{"formula": "tetragonal BaMgBiH (100) surface", "sg": "P4/nmm", "case": "7.1 Å thick film", "xc": "DFT-HSE06", "z_max − z_min of the slab's atomic positions [Å]": 5.097, "shortest interatomic distance [Å]": 2.509}
{"formula": "tetragonal TiIrRhIn", "sg": "I4̄m2", "case": "Sn substitutional on In (Sn(In)), 1 of 8 replaced", "xc": "DFT-PBEsol", "N(E) within ~0.4 eV of E_F [states/eV per atom]": 0.380}
{"formula": "ZrAgAl", "case": "(100) film, thickness ≈ 11 Å, Cu substituted for the outermost Ag", "xc": "DFT-PBEsol", "vacuum work function [eV]": 3.91}
{"formula": "rhombohedral HgCdSeTe", "sg": "R3m", "case": "neutral Te-on-Hg antisite (Te(Hg)), 28 atoms per supercell, pure elements as reference", "xc": "DFT-PBEsol", "formation energy E_f [eV]": 1.65}
{"formula": "monoclinic Pt₂Pd₈Sn (001) surface", "sg": "C2/m", "case": "11.9 Å thick film", "xc": "r2SCAN-L", "N(E) within ~0.2 eV of E_F [states/eV per atom]": 1.399}
{"formula": "La2InGe", "sg": "Amm2", "case": "(010) surface, 13.9 Å film", "xc": "DFT-r2SCAN", "N(E) within ~0.2 eV of E_F [states/eV per atom]": 0.974}
{"formula": "orthorhombic Cu₆AlAg", "sg": "Cmmm", "xc": "DFT-r2SCAN", "atomic volume [A^3/atom]": 12.6}
{"formula": "orthorhombic Ti₃Nb₃Al₁₀", "sg": "Cmmm", "case": "neutral vacant Ti site (Va(Ti)) (next to 8 Al and 4 Ti), 32-site supercell", "xc": "DFT (LDA)", "N(E) within ~0.4 eV of E_F [states/eV per atom]": 0.588}